Crystal; Symmetry; Case; Method; Result; measured
wurtz-kesterite copper zinc germanium sulfide; -; -; r2SCAN meta-GGA; "crystal density 4.40 g/cm^3; E_hull (compound itself excluded from the hull) -2 meV atom⁻¹; cohesive energy E_c 3.68 eV atom⁻¹"; Cu2ZnGeS4 (orthorhombic, Pmn21): density = 4.35 g/cm³
C1 Mn3 P1; Cmcm, #63; -; r2SCAN+rVV10; "crystal density 6.36 g/cm^3; cohesive energy E_c 4.67 eV atom⁻¹; D(E_F) 0.435 per eV per atom"; -
Co1 Y1; P63/mmc, #194; -; r2SCAN meta-GGA; "crystal density 5.87 g/cm^3; cohesive energy E_c 4.52 eV atom⁻¹; D(E_F) 0.534 per eV per atom"; -
F4 Li1 Mn1; C2/m, #12; -; r2SCAN+U; "crystal density 3.54 g/cm^3; E_hull (compound itself excluded from the hull) 6 meV atom⁻¹"; -
Cu1 La1 N2 Zr1; P4/mmm, #123; -; r2SCAN meta-GGA; "crystal density 6.15 g/cm^3; E_hull (compound itself excluded from the hull) 261 meV atom⁻¹; cohesive energy E_c 5.76 eV atom⁻¹; D(E_F) 0.24 per eV per atom"; -
lithium astatide; Fm-3m, #225; -; r2SCAN meta-GGA; "crystal density 5.95 g/cm^3; E_hull (compound itself excluded from the hull) 16 meV atom⁻¹"; -
Ag1 Ca1 Cl4 Cu1; Pnma, #62; -; r2SCAN meta-GGA; "crystal density 3.42 g/cm^3; E_hull (compound itself excluded from the hull) 45 meV atom⁻¹; cohesive energy E_c 3.49 eV atom⁻¹"; -
B1 Cr6; P4/mmm, #123; -; r2SCAN meta-GGA; "crystal density 6.26 g/cm^3; E_hull (compound itself excluded from the hull) 245 meV atom⁻¹; cohesive energy E_c 3.75 eV atom⁻¹; D(E_F) 0.19 per eV per atom"; -
As1 F8 Sc1; R-3m, #166; -; r2SCAN+rVV10; "crystal density 3.82 g/cm^3; E_hull (compound itself excluded from the hull) 171 meV atom⁻¹; cohesive energy E_c 4.33 eV atom⁻¹"; -
Hf1 Sc1 Si1; Ima2, #46; -; r2SCAN meta-GGA; "crystal density 7.26 g/cm^3; E_hull (compound itself excluded from the hull) 131 meV atom⁻¹; cohesive energy E_c 5.64 eV atom⁻¹; D(E_F) 1.04 per eV per atom"; -
Bi1 La1 Pd1 S5; Pca21, #29; -; r2SCAN+rVV10; "crystal density 5.82 g/cm^3; E_hull (compound itself excluded from the hull) 48 meV atom⁻¹; cohesive energy E_c 4.36 eV atom⁻¹"; -
In4 Sb2 Se1 Sn1; I-42m, #121; -; r2SCAN+rVV10; "crystal density 5.56 g/cm^3; E_hull (compound itself excluded from the hull) 31 meV atom⁻¹; cohesive energy E_c 3.03 eV atom⁻¹; D(E_F) 0.00 per eV per atom"; -
Ge3 Y2 Zn6; P-62m, #189; -; r2SCAN meta-GGA; "crystal density 6.68 g/cm^3; cohesive energy E_c 3.05 eV atom⁻¹; D(E_F) 0.151 per eV per atom"; -
CoRh2Sb3; Pnma; no spin; r2SCAN+rVV10; "crystal density 9.87 g/cm^3; cohesive energy E_c 4.51 eV atom⁻¹; D(E_F) 0.461 per eV per atom"; -
LiScGaZr2N5; P3m1; -; r2SCAN meta-GGA; "crystal density 5.29 g/cm^3; E_hull (compound itself excluded from the hull) 76 meV atom⁻¹; cohesive energy E_c 5.89 eV atom⁻¹"; -
B1 Mn1 O5 Y1; P3c1, #158; -; r2SCAN+U; "crystal density 4.47 g/cm^3; E_hull (compound itself excluded from the hull) 57 meV atom⁻¹"; -
Co2 Hf2 N5 Nb1; P-3m1, #164; -; r2SCAN meta-GGA; "crystal density 8.32 g/cm^3; E_hull (compound itself excluded from the hull) 164 meV atom⁻¹; cohesive energy E_c 6.25 eV atom⁻¹; D(E_F) 0.17 per eV per atom"; -
V2Te3; C2/m; no spin; r2SCAN+rVV10; "crystal density 6.67 g/cm^3; cohesive energy E_c 3.83 eV atom⁻¹; D(E_F) 0.698 per eV per atom"; -
As1 Cr1 Se4 Zr2; C2/m, #12; -; r2SCAN+rVV10; "crystal density 5.64 g/cm^3; cohesive energy E_c 4.80 eV atom⁻¹; D(E_F) 0.303 per eV per atom"; -
As1 Mg1 Na1; P4/nmm, #129; -; r2SCAN meta-GGA; "crystal density 2.96 g/cm^3; E_hull (compound itself excluded from the hull) -96 meV atom⁻¹; cohesive energy E_c 2.68 eV atom⁻¹"; -
Ca2 Ga1 N3 Sn1; Cm, #8; -; r2SCAN meta-GGA; "crystal density 4.96 g/cm^3; E_hull (compound itself excluded from the hull) 57 meV atom⁻¹; cohesive energy E_c 4.24 eV atom⁻¹"; -
La1 Mg3 N3; R-3m, #166; -; r2SCAN meta-GGA; "crystal density 4.20 g/cm^3; E_hull (compound itself excluded from the hull) 86 meV atom⁻¹; cohesive energy E_c 4.36 eV atom⁻¹"; -
Sn2RuSe6; C2/m; no spin; r2SCAN+rVV10; "crystal density 6.20 g/cm^3; cohesive energy E_c 3.55 eV atom⁻¹; D(E_F) 0.417 per eV per atom"; -
Cd1 Ho1 Mn1 O6 Sc1; P-1, #2; -; r2SCAN+U; "crystal density 7.04 g/cm^3; E_hull (compound itself excluded from the hull) 19 meV atom⁻¹"; -
Ni2 S4 Zr1; I41/a, #88; -; r2SCAN+rVV10; "crystal density 4.91 g/cm^3; cohesive energy E_c 5.03 eV atom⁻¹"; -
Co5 Cu4 Mg1 O10; Pm, #6; -; r2SCAN+U; "crystal density 6.05 g/cm^3; E_hull (compound itself excluded from the hull) 50 meV atom⁻¹"; -
F1 Ir1 S1; R-3m, #166; -; r2SCAN+rVV10; "crystal density 8.54 g/cm^3; E_hull (compound itself excluded from the hull) 34 meV atom⁻¹; cohesive energy E_c 4.82 eV atom⁻¹"; -
La5 Ru1 Sn3; P63/mcm, #193; -; r2SCAN meta-GGA; "crystal density 6.70 g/cm^3; E_hull (compound itself excluded from the hull) 67 meV atom⁻¹; cohesive energy E_c 4.69 eV atom⁻¹; D(E_F) 0.74 per eV per atom"; -
Cr2 V1 W1; F-43m, #216; -; r2SCAN meta-GGA; "crystal density 10.50 g/cm^3; E_hull (compound itself excluded from the hull) 141 meV atom⁻¹; cohesive energy E_c 4.80 eV atom⁻¹; D(E_F) 0.78 per eV per atom"; -
TiMo3Sn2; P4/mbm; -; r2SCAN meta-GGA; "crystal density 8.38 g/cm^3; E_hull (compound itself excluded from the hull) 150 meV atom⁻¹; cohesive energy E_c 4.66 eV atom⁻¹; D(E_F) 0.61 per eV per atom"; -
Bi5 Ge4 Hf1; P2/m, #10; -; r2SCAN+rVV10; "crystal density 8.80 g/cm^3; E_hull (compound itself excluded from the hull) 155 meV atom⁻¹; cohesive energy E_c 3.57 eV atom⁻¹; D(E_F) 0.20 per eV per atom"; -
Ga1 Si1 Th1; P-6m2, #187; -; r2SCAN meta-GGA; "crystal density 8.54 g/cm^3; E_hull (compound itself excluded from the hull) 54 meV atom⁻¹; cohesive energy E_c 5.11 eV atom⁻¹; D(E_F) 0.94 per eV per atom"; -